According to HSE06 ΔSCF on r2SCAN+rVV10 geometries, a C atom (in C2H5; bonded to 3 H and C) of reacted AlEt3 (split into C4H10Al (on O) and C2H5 (on Si)) on dehydrated amorphous SiO₂ surface exposing strained silicon atoms and bearing 1.4 free OH groups per square nanometer (adsorption density 0.69 nm⁻²) (remark: its lab check passed, but had no case like this; one small patch, and a learned potential made the glass; the surface is metastable, as it has a lower form; other products may be lower) has a C 1s binding energy (referenced to the vacuum level of the adsorbate-free surface, calibrated to one measured line) of 290.66 eV.